Formula  System  Method  Remark  ΔE_rem (minimum over sites found, any ligands supplied by the surface) [eV]
bare buckled-dimer Si(100), p(2×2) cell, following HBr adsorption to 5.1 × 10¹⁴ molecules cm⁻²  removal of one surface atom as SiHBr(g), surface unit cell of 1.18 nm²  r2SCAN+rVV10  not checked against measurements; a rebuilt layer, which a real surface needn't reach; an upper bound  4.19
initially bare Al(111), after adsorbing 4.8 S per nm²  removal of one surface atom as Al(g), 0.83 nm² cell  rev-vdW-DF2//r2SCAN+rVV10  not checked against measurements; an upper bound  3.74
Cu(110) + 2.8 H/nm² (adsorbed on the bare surface)  removal of one surface atom as CuH(g), surface unit cell of 0.72 nm²  rev-vdW-DF2//r2SCAN+rVV10  not checked against measurements; an upper bound  3.38
rearranged form of fluorinated monoclinic HfO2(-111), with F, after replacing 3.1 O per nm² by 2 F each  removal of one surface atom as HfF4(g), 1.31 nm² cell  RPBE//r2SCAN+rVV10  not checked against measurements; a rebuilt layer, which a real surface needn't reach; an upper bound  0.46